CsLiS (P4/nmm, #129), (001) surface
functional: r²SCAN+rVV10
semilocal ionisation energy: 2.17 eV
semilocal electron affinity: -0.61 eV

MgInIO₆ (P4₂nm, #102), (110) surface
functional: r²SCAN+rVV10
semilocal ionisation energy: 8.38 eV
semilocal electron affinity: 6.59 eV